Calculated properties

| Crystal | Method | Remark | Result |
|---|---|---|---|
| scission of surface-bound CH2CO into surface-bound CH2 and CO on Ru(10-11) | harmonic transition-state theory on RPBE//rev-vdW-DF2 | the saddle is mainly another motion than the bond's breaking | decadic logarithm of the forward rate coefficient in s⁻¹ at 200 °C 6.9; decadic logarithm of the forward rate coefficient in s⁻¹ at 300 °C 8.1; decadic logarithm of the forward rate coefficient in s⁻¹ at 400 °C 9.0; base-10 logarithm of the per-site reverse rate constant in s⁻¹ at 300 °C and unit coverages 0.0; log₁₀ of the surface reaction probability per collision from the gas phase at 300 °C 0.0 |
| splitting of Al(C2H5)2* into Al(C2H5)* + C2H5* on the mixed aluminum/cobalt-terminated CoAl(110) surface | harmonic transition-state theory on RPBE//rev-vdW-DF2 | - | decadic logarithm of the forward rate coefficient in s⁻¹ at 200 °C 12.2; decadic logarithm of the forward rate coefficient in s⁻¹ at 300 °C 12.2; decadic logarithm of the forward rate coefficient in s⁻¹ at 400 °C 12.3; base-10 logarithm of the per-site reverse rate constant in s⁻¹ at 300 °C and unit coverages 7.8 |
| splitting of Rh(CH2CHCH2)2* into Rh(CH2CHCH2)* + CH2CHCH2* on the mixed aluminum/rhodium-terminated RhAl(110) surface | harmonic transition-state theory on rev-vdW-DF2 | this method missed its lab check on barriers | decadic logarithm of the forward rate coefficient in s⁻¹ at 200 °C 6.6; decadic logarithm of the forward rate coefficient in s⁻¹ at 300 °C 7.9; decadic logarithm of the forward rate coefficient in s⁻¹ at 400 °C 8.9; base-10 logarithm of the per-site reverse rate constant in s⁻¹ at 300 °C and unit coverages 8.0 |
| reaction Mo(N(CH3)2)2* → Mo(CH3NCH2)(N(CH3)2)* + H* on Mo(111) | harmonic transition-state theory on RPBE//rev-vdW-DF2 | - | decadic logarithm of the forward rate coefficient in s⁻¹ at 200 °C 8.3; decadic logarithm of the forward rate coefficient in s⁻¹ at 300 °C 9.1; decadic logarithm of the forward rate coefficient in s⁻¹ at 400 °C 9.7; base-10 logarithm of the per-site reverse rate constant in s⁻¹ at 300 °C and unit coverages 7.7 |
| scission of surface-bound CNH2 into surface-bound NH2 and a carbon adatom on the N/Ti termination of TiN(100) | harmonic transition-state theory on rev-vdW-DF2 | this method missed its lab check on barriers | decadic logarithm of the forward rate coefficient in s⁻¹ at 200 °C 6.9; decadic logarithm of the forward rate coefficient in s⁻¹ at 300 °C 8.1; decadic logarithm of the forward rate coefficient in s⁻¹ at 400 °C 9.0; base-10 logarithm of the per-site reverse rate constant in s⁻¹ at 300 °C and unit coverages 6.8 |
| cyclo[CCCHCHCH]* to CHCHCHCC* over Si-terminated NbSi2(10-12) | harmonic transition-state theory on rev-vdW-DF2 | this method missed its lab check on barriers; the surface itself rearranges | decadic logarithm of the forward rate coefficient in s⁻¹ at 200 °C -4.8; decadic logarithm of the forward rate coefficient in s⁻¹ at 300 °C -1.5; decadic logarithm of the forward rate coefficient in s⁻¹ at 400 °C 0.8 |
| the reaction Al(CH3CH(CH3)O)I2* → AlI2* + CH3CH(CH3)O* on Al-terminated γ-TiAl(110) | harmonic transition-state theory on optB88-vdW//rev-vdW-DF2 | the same calculation in rev-vdW-DF2 missed its lab check on barriers | decadic logarithm of the forward rate coefficient in s⁻¹ at 200 °C 4.7; decadic logarithm of the forward rate coefficient in s⁻¹ at 300 °C 6.2; decadic logarithm of the forward rate coefficient in s⁻¹ at 400 °C 7.2; base-10 logarithm of the per-site reverse rate constant in s⁻¹ at 300 °C and unit coverages 9.0; log₁₀ of the surface reaction probability per collision from the gas phase at 300 °C 0.0 |
| SiCl2N(CH3)2* → SiClN(CH3)2* + Cl* on the Si-terminated C54-TiSi2(111) surface | harmonic transition-state theory on optB88-vdW//rev-vdW-DF2 | the same calculation in rev-vdW-DF2 missed its lab check on barriers | decadic logarithm of the forward rate coefficient in s⁻¹ at 200 °C 6.0; decadic logarithm of the forward rate coefficient in s⁻¹ at 300 °C 7.1; decadic logarithm of the forward rate coefficient in s⁻¹ at 400 °C 7.9; base-10 logarithm of the per-site reverse rate constant in s⁻¹ at 300 °C and unit coverages 10.1 |
| CH3CHOH* → CH3CHO* + H* on Ir(111) | harmonic transition-state theory on RPBE//rev-vdW-DF2 | - | decadic logarithm of the forward rate coefficient in s⁻¹ at 200 °C 6.7; decadic logarithm of the forward rate coefficient in s⁻¹ at 300 °C 7.8; decadic logarithm of the forward rate coefficient in s⁻¹ at 400 °C 8.6; base-10 logarithm of the per-site reverse rate constant in s⁻¹ at 300 °C and unit coverages 7.6 |
| Ta(NH2)I4* → Ta(HI)(NH)I3* on the N-terminated ε-TaN(10-11) surface | harmonic transition-state theory on r²SCAN+rVV10//rev-vdW-DF2 | the same calculation in rev-vdW-DF2 missed its lab check on barriers; the barrier may be far too high, as the path may not begin at the reactant's lowest pose; only an estimate, as no saddle converged; a reactant or product has no intact minimum | decadic logarithm of the forward rate coefficient in s⁻¹ at 200 °C -19.9; decadic logarithm of the forward rate coefficient in s⁻¹ at 300 °C -13.9; decadic logarithm of the forward rate coefficient in s⁻¹ at 400 °C -9.7 |
| the reaction CNC(CH3)NC* → CH3CNC* + CN* on Rh(111) | harmonic transition-state theory on rev-vdW-DF2 | this method missed its lab check on barriers | decadic logarithm of the forward rate coefficient in s⁻¹ at 200 °C -7.0; decadic logarithm of the forward rate coefficient in s⁻¹ at 300 °C -3.6; decadic logarithm of the forward rate coefficient in s⁻¹ at 400 °C -1.1; base-10 logarithm of the per-site reverse rate constant in s⁻¹ at 300 °C and unit coverages 6.5 |
| the reaction CH3CH2CH2CH* → CH3CH2CH2C* + H* on Sc/Si-terminated ScSi(010) (axes c < a < b) | harmonic transition-state theory on RPBE//rev-vdW-DF2 | the program warned about an electronic state | decadic logarithm of the forward rate coefficient in s⁻¹ at 200 °C 3.8; decadic logarithm of the forward rate coefficient in s⁻¹ at 300 °C 5.4; decadic logarithm of the forward rate coefficient in s⁻¹ at 400 °C 6.5; base-10 logarithm of the per-site reverse rate constant in s⁻¹ at 300 °C and unit coverages 3.1 |
| the reaction CH2C(N)NH2* → CH2C(N)NH* + H* on Ni/Si-terminated NiSi(111) | harmonic transition-state theory on RPBE//rev-vdW-DF2 | the surface itself rearranges | decadic logarithm of the forward rate coefficient in s⁻¹ at 200 °C 0.5; decadic logarithm of the forward rate coefficient in s⁻¹ at 300 °C 2.5; decadic logarithm of the forward rate coefficient in s⁻¹ at 400 °C 4.0; base-10 logarithm of the per-site reverse rate constant in s⁻¹ at 300 °C and unit coverages 0.1 |
| the reaction CNH* → CN* + H* on Si-terminated tetragonal WSi2(112) | harmonic transition-state theory on optB88-vdW//rev-vdW-DF2 | the same calculation in rev-vdW-DF2 missed its lab check on barriers; the surface itself rearranges | decadic logarithm of the forward rate coefficient in s⁻¹ at 200 °C 4.7; decadic logarithm of the forward rate coefficient in s⁻¹ at 300 °C 6.4; decadic logarithm of the forward rate coefficient in s⁻¹ at 400 °C 7.7 |
| cyclo[CH(SiH2)CHCHCHCH]* ⟶ (Cp)* + SiH2* on CoSi2(111) with Si termination | harmonic transition-state theory on rev-vdW-DF2 | this method missed its lab check on barriers | decadic logarithm of the forward rate coefficient in s⁻¹ at 200 °C 10.1; decadic logarithm of the forward rate coefficient in s⁻¹ at 300 °C 10.6; decadic logarithm of the forward rate coefficient in s⁻¹ at 400 °C 10.9; base-10 logarithm of the per-site reverse rate constant in s⁻¹ at 300 °C and unit coverages 8.6 |
| reaction Ir(EtCp)* → Ir(cyclo[C(CHCH3)CHCHCHCH])* + H* on Al/Ir-terminated IrAl(110) | harmonic transition-state theory on RPBE//rev-vdW-DF2 | - | decadic logarithm of the forward rate coefficient in s⁻¹ at 200 °C 5.6; decadic logarithm of the forward rate coefficient in s⁻¹ at 300 °C 6.8; decadic logarithm of the forward rate coefficient in s⁻¹ at 400 °C 7.7; base-10 logarithm of the per-site reverse rate constant in s⁻¹ at 300 °C and unit coverages 9.8 |
| the reaction RuF* → Ru* + F* on Al-terminated RuAl(100) | harmonic transition-state theory on rev-vdW-DF2 | this method missed its lab check on barriers; an earlier saddle may be higher | decadic logarithm of the forward rate coefficient in s⁻¹ at 200 °C 12.4; decadic logarithm of the forward rate coefficient in s⁻¹ at 300 °C 12.4; decadic logarithm of the forward rate coefficient in s⁻¹ at 400 °C 12.4; base-10 logarithm of the per-site reverse rate constant in s⁻¹ at 300 °C and unit coverages 5.8 |
| the reaction cyclo[CCHCHCHCH]* → cyclo[CCCHCHCH]* + H* on Al-terminated θ-CuAl2(001) | harmonic transition-state theory on optB88-vdW//rev-vdW-DF2 | the same calculation in rev-vdW-DF2 missed its lab check on barriers; the surface itself rearranges | decadic logarithm of the forward rate coefficient in s⁻¹ at 200 °C 1.8; decadic logarithm of the forward rate coefficient in s⁻¹ at 300 °C 3.8; decadic logarithm of the forward rate coefficient in s⁻¹ at 400 °C 5.2; base-10 logarithm of the per-site reverse rate constant in s⁻¹ at 300 °C and unit coverages 4.4 |
| the reaction CH3NH* → CH3N* + H* on Si-terminated TaSi2(10-12) | harmonic transition-state theory on r²SCAN+rVV10//rev-vdW-DF2 | the same calculation in rev-vdW-DF2 missed its lab check on barriers | decadic logarithm of the forward rate coefficient in s⁻¹ at 200 °C 1.0; decadic logarithm of the forward rate coefficient in s⁻¹ at 300 °C 3.2; decadic logarithm of the forward rate coefficient in s⁻¹ at 400 °C 4.8; base-10 logarithm of the per-site reverse rate constant in s⁻¹ at 300 °C and unit coverages 0.6 |
| (CH3)2NNH2* → CH3N(CH2)NH2* + H* on Cu(111) | harmonic transition-state theory on RPBE//rev-vdW-DF2 | the reactant is unbound in this method, so this means little | decadic logarithm of the forward rate coefficient in s⁻¹ at 200 °C 2.5; decadic logarithm of the forward rate coefficient in s⁻¹ at 300 °C 4.4; decadic logarithm of the forward rate coefficient in s⁻¹ at 400 °C 5.7 |
| CH2CHCH(ads) → CHCHCH(ads) + H(ads) on Ni-terminated δ-Ni2Si(100) (axes b < a < c) | harmonic transition-state theory on optB88-vdW//rev-vdW-DF2 | the same calculation in rev-vdW-DF2 missed its lab check on barriers | decadic logarithm of the forward rate coefficient in s⁻¹ at 200 °C 7.9; decadic logarithm of the forward rate coefficient in s⁻¹ at 300 °C 8.8; decadic logarithm of the forward rate coefficient in s⁻¹ at 400 °C 9.5; base-10 logarithm of the per-site reverse rate constant in s⁻¹ at 300 °C and unit coverages 9.0 |
| CH2 + O → CH + OH reaction with all species adsorbed on Ni(111) | harmonic transition-state theory on r²SCAN+rVV10//rev-vdW-DF2 | the same calculation in rev-vdW-DF2 missed its lab check on barriers | log10(k_f/s⁻¹) at 200 °C, per site at unit coverages 1.7; log10(k_f/s⁻¹) at 300 °C, per site at unit coverages 3.7; log10(k_f/s⁻¹) at 400 °C, per site at unit coverages 5.2; base-10 logarithm of the per-site reverse rate constant in s⁻¹ at 300 °C and unit coverages 1.7 |
| *SiCl2CH2CHCH2 → *SiClCH2CHCH2 + *Cl on NiSi2(111) (Si-terminated) | harmonic transition-state theory on rev-vdW-DF2 | this method missed its lab check on barriers | decadic logarithm of the forward rate coefficient in s⁻¹ at 200 °C 5.6; decadic logarithm of the forward rate coefficient in s⁻¹ at 300 °C 6.9; decadic logarithm of the forward rate coefficient in s⁻¹ at 400 °C 7.7; base-10 logarithm of the per-site reverse rate constant in s⁻¹ at 300 °C and unit coverages 5.2 |
| bond-breaking step that turns adsorbed SiClF into adsorbed SiCl plus fluorine adatom on Si/Ti-terminated Ti5Si3(0001) | harmonic transition-state theory on rev-vdW-DF2 | this method missed its lab check on barriers; the program warned about an electronic state; the barrier may be too low, as DFT didn't follow the whole path | decadic logarithm of the forward rate coefficient in s⁻¹ at 200 °C 9.4; decadic logarithm of the forward rate coefficient in s⁻¹ at 300 °C 10.0; decadic logarithm of the forward rate coefficient in s⁻¹ at 400 °C 10.5; base-10 logarithm of the per-site reverse rate constant in s⁻¹ at 300 °C and unit coverages 3.7 |